Simulation summary

Sc$_2$GaSn (No. 11) / DFT (r2SCAN) / density of states at the Fermi energy including spin-orbit interaction 0.67 per eV per atom